## bond scission of adsorbed CHCCHCO that gives CCCHCO* and H* on cobalt (0001)
harmonic transition-state theory on optB88-vdW//rev-vdW-DF2 results
remark: the same calculation in rev-vdW-DF2 missed its lab check on barriers
log10 of the forward rate constant in s⁻¹ at 200 °C: 3.5
log10 of the forward rate constant in s⁻¹ at 300 °C: 5.3
log10 of the forward rate constant in s⁻¹ at 400 °C: 6.5
log10(k_rev/s⁻¹) at 300 °C, per site at unit coverages: 7.5
log10 of the reaction probability per gas-surface collision at 300 °C: 0.0

## amorphous In-Ga-Zn oxide (In:Ga:Zn = 1:4:1), Zn atom (bonded to 5 O; 3.13 Å from the defect) at an O vacancy (charge 0; the missing O was bonded to 3 Ga; nearest metals Ga at 1.5 Å, Ga at 1.7 Å, Ga at 2.3 Å, Ga at 3.1 Å and Zn at 3.1 Å)
HSE06 on r²SCAN geometries results
remark: such values missed their lab check; a learned potential made the glass
zinc-67 quadrupolar coupling C_Q: 13.3 MHz

## Si(100)-(2×1), with one OH and one H on each dimer, and every OH on the same side of the row, band of the symmetric C-H stretch of CH2 bonded to C and N (the higher in wavenumber of 2 such; one mode per cell) at the reacting site after the step O-H* + Hf(NEtMe)4 → O-Hf(NEtMe)3* + HNEtMe, 1.2 nm² cell
r²SCAN+rVV10 results
remark: the product may have lower forms
harmonic frequency: 2959 1/cm
anharmonic frequency (Morse estimate): 2825 1/cm
vibrational wavenumber in the harmonic approximation with hydrogen exchanged for deuterium: 2152 1/cm

## amorphous Al2O3 with 7.2 F atoms/nm², F atom (bonded to Al of the surface; one of 2 alike) of reacted NF3 (split into NO (with O from the slab, with no bond to the surface) and 3 × F (on Al)), surface coverage 0.90 nm⁻²
r²SCAN+rVV10 results
remark: one small patch, and a learned potential made the glass; the surface is metastable, as it has a lower form; other products may be lower
adsorbate–surface F–Al bond length: 1.74 Å
Δz above the uppermost heavy atom of the adsorbate-free surface: -0.1 Å

## SiMe3(NMe2) adsorbed on aminated monoclinic HfO2(001), with 3.8 bridging NH2 and 3.8 bridging OH per nm², coverage 0.95 per nm², intact
RPA+rSE@PBEsol//r²SCAN+rVV10 results
remark: not checked against measurements; the surface is metastable, as it has a lower form
Ead (negative values indicate attraction to the surface): -0.66 eV

## the reaction HCl* → Cl* + H* on Rh(111)
RPBE//rev-vdW-DF2 results
remark: no saddle was found on the path; the reactant is unbound in this method, so this means little
activation energy along the proposed path, from the adsorbed reactant: 0.00 eV

## fluorinated wurtzite ZnO(0001), with 5.6 bridging F per nm², etch step *ZnF2 + HCl(g) → *ZnF2-Cl + H (on 1 F) (HCl splitting its H-Cl bond), in-plane cell area of 1.08 nm²
r²SCAN+rVV10 results
remark: not checked against measurements; no saddle was found; the polar slab has an unscreened field
reaction barrier relative to the initial structure of the pathway: 0.00 eV

## the product complex of the gas-phase ligand exchange PtF6 + AlH(CH3)2 → PtHF5 + Al(CH3)2F, triplet
ωB97M-V//ωB97X-D3(BJ) results
remark: not checked against measurements; strong spin-orbit coupling is left out
enthalpy at 298 K with respect to the infinitely separated reactants: -645.8 kJ mol⁻¹